Simulation summary

Crystal, Case, Method, "d_min(Al–O), q = +2 [Å]", "Al displacement from the ideal lattice site, charge state +2 [Å]", "d_min(Al–O), q = 0 [Å]", "Al displacement from the ideal lattice site, charge state 0 [Å]", "d_min(Al–O), q = -1 [Å]", "Al displacement from the ideal lattice site, charge state -1 [Å]"
C-type lanthanum(III) oxide, "Al_La, Wyckoff position 24d, coordinated by 6 O at an average distance of 2.45 Å", DD-RSH-CAM, 1.79, 0.66, 1.85, 0.31, 1.80, 0.80